Computed values

Sn3CdSSe3 (R3m) / r2SCAN / volume: 25.8 Å3/atom
Y10PN (P2/m), +3% biaxial strain in the (001) plane / HSE06 / volume: 30.8 Å3/atom